DFT results

Formula; System; Functional; Remark; Result
bare W(110) slab; "reaction Mo(MeCp)(CO)2(NO) → Mo(MeCp)(CO)(NO)* + CO* (Mo(MeCp)(CO)2(NO) = dicarbonyl(methylcyclopentadienyl)(nitrosyl)molybdenum) at a full inhibitor layer of butanethiol (bound by BuSH → C4H9S* + ½ H2; 6.1 per nm²), 1.48 nm² cell"; rev-vdW-DF2//r2SCAN+rVV10; "not checked against measurements; the inhibitors move aside, over an unknown barrier; the top may be a constrained point on the way into the layer"; "E_TS − E(separated reactants) 5.13 eV; ΔE‡ shift of the TS level by the inhibitor (inhibited − uninhibited, best site on each) 10.92 eV"
amorphous HfO2 with 6.7 OH per nm²; "reaction MoO2Cl2 → MoO2Cl* + Cl* at a full inhibitor layer of bis(dimethylamino)dimethylsilane (bound by SiMe2(NMe2)2 + H* → SiC4H12N* + C2H7N; 1.7 per nm²), 1.19 nm² cell, gas at 10 Pa"; transition-state theory on HSE06-D3(BJ)//r2SCAN+rVV10; "not checked against measurements; from a constrained structure, not a true saddle; in the adsorbed product the ligand only bridges to the surface; no saddle was found; one patch of a glass that a learned potential made; the product can fall back, so it assumes a further step that takes 1 s; with estimated vibrations"; "log10(r_net / s⁻¹) per site at 250 °C, competing reactions neglected -0.7; log10(r_net / s⁻¹) per site at 400 °C, competing reactions neglected -1.8; log10(r_net / s⁻¹) per site at 550 °C, competing reactions neglected -3.9"
clean TiN(100) surface; "reaction [C5H8N]* + Ru(tmm)(CO)3 → [C5H8N]Ru(tmm)(CO)2* + CO (Ru(tmm)(CO)3 = tricarbonyl(trimethylenemethane)ruthenium) at a full inhibitor layer of pentanenitrile (bound by BuCN → C5H8N* + ½ H2; 2.8 per nm²), 1.78 nm² cell, gas at 10 Pa"; transition-state theory on optB88-vdW//r2SCAN+rVV10; "not checked against measurements; its electronic state is in doubt; with estimated vibrations"; "log10(r_net / s⁻¹) per site at 150 °C, competing reactions neglected -12.0; log10(r_net / s⁻¹) per site at 250 °C, competing reactions neglected -10.1; log10(r_net / s⁻¹) per site at 350 °C, competing reactions neglected -8.9"
amorphous SiO2 surface with an OH density of 4.1 nm⁻²; "reaction O-H* + Ta(NtBu)(NMe2)3 → O-Ta(NtBu)(NMe2)2* + HNMe2 (Ta(NtBu)(NMe2)3 = (tert-butylimido)tris(dimethylamido)tantalum) at a full inhibitor layer of (dimethylamino)trimethylsilane (bound by SiMe3(NMe2) + H* → SiC3H9* + C2H7N; 2.8 per nm²), 1.45 nm² cell, gas at 10 Pa"; transition-state theory on r2SCAN+rVV10; "not checked against measurements; from a constrained structure, not a true saddle; one patch of a glass that a learned potential made; the slab has a lower form; with estimated vibrations"; "Arrhenius activation energy referenced to the adsorbed state at 250 °C 1.96 eV; log10(A / s⁻¹) for the reaction from the adsorbed state at 250 °C 11.7; lg(k/s⁻¹) for the reaction starting from the adsorbed state, 250 °C -7.2; log10 of the back-reaction rate constant in s⁻¹ at 250 °C 5.6; log10 of the probability of reaction per gas-surface collision at 250 °C -21.5"